Calculated properties

Crystal & Symmetry & Functional & Volume per atom [Å³ per atom] \\
\hline
LiMg$_{3}$Ti$_{7}$PO$_{16}$ & No. 1 & r2SCAN+U & 10.8 \\